Calculated properties

Q: What does r2SCAN+rVV10 give for O3 adsorbed on W(110)-(2×1)-O with 0.5 ML O in threefold hollows (coverage 0.88 per nm², reacted: split into 3 × O (on W), 2 O-O bonds opened)?
A: The d_min(O_ads-W_surf) is 1.99 angstrom.